r²SCAN on HSE06 geometries gives an O substitutional neighboring a single vacancy in diamond (carbon) (charge -2, spin 1, about Cs symmetry, nucleus: C with 4 C at 1.54 to 1.55 Å, 2.43 Å from the atom with the most spin, mean of 2 alike) a ∫(ρ↑ − ρ↓) dV over the atom's Voronoi cell of 0.032 electrons.
r²SCAN on HSE06 geometries gives C on O's site next to a vacancy of O in bixbyite In2O3 (Ia-3) (charge +1, spin 1/2, about C1 symmetry, nucleus: C with 4 In at 2.11 to 2.45 Å, part of the defect and with the most spin) (remark: this charge is never the stable one) a ∫(ρ↑ − ρ↓) dV over the atom's Voronoi cell of 0.729 electrons.
DD-PBE0 on HSE06 geometries gives an As-on-Ga antisite defect in gallium arsenide (charge +1, spin 1/2, about Td symmetry, nucleus: Ga with 4 As at 2.45 to 2.46 Å, 6.13 Å from the atom with the most spin, mean of 12 alike) a ∫(ρ↑ − ρ↓) dV over the atom's Voronoi cell of 0.005 electrons.
HSE06 gives an Al substitutional on Si neighboring F in an interstitial position in α-quartz silica (P3₂21) (charge +1, spin 1/2, about C1 symmetry, nucleus: Si with 4 O at 1.59 to 1.66 Å, 1.66 Å from the atom with the most spin) (remark: a lower, rearranged state exists; HSE06, which gave the structure, may spread the hole too far) a ∫(ρ↑ − ρ↓) dV over the atom's Voronoi cell of -0.013 electrons, a l = 0 projected spin population in the atom's PAW sphere of -0.003 electrons, a p contribution to the site's PAW-sphere spin magnetisation of -0.008 electrons and a d-orbital spin population in the atom's PAW sphere of -0.004 electrons.
DD-PBE0 on HSE06 geometries predicts that Pt in an interstitial position in silicon (charge +1, spin 1/2, about C2h symmetry, nucleus: Si with 4 Si at 2.36 to 2.37 Å, 5.96 Å from the atom with the most spin, mean of 4 alike) (remark: probably depends on the cell's size) has a ∫(ρ↑ − ρ↓) dV over the atom's Voronoi cell of 0.012 electrons.
r²SCAN on HSE06 geometries gives a Fe substitutional on Zr in monoclinic zirconia (charge 0, spin 2, about C1 symmetry, nucleus: Fe with 6 O at 1.82 to 2.31 Å, part of the defect and with the most spin) (remark: the ground state is unsure) a ∫(ρ↑ − ρ↓) dV over the atom's Voronoi cell of 3.513 electrons.
DD-PBE0 on HSE06 geometries gives a vacancy of In next to a vacancy of P in zinc-blende InP (F-43m) (charge +1, spin 1/2, about Cs symmetry, nucleus: P with 4 In at 2.56 Å, 4.09 Å from the atom with the most spin, mean of 2 alike) a ∫(ρ↑ − ρ↓) dV over the atom's Voronoi cell of 0.046 electrons.
PBEsol on HSE06 geometries gives Ta on Si's site in β-Si3N4 (P63/m) (charge 0, spin 1/2, about Cs symmetry, nucleus: Si with 4 N at 1.69 to 1.77 Å, 2.97 Å from the atom with the most spin) a ∫(ρ↑ − ρ↓) dV over the atom's Voronoi cell of 0.014 electrons.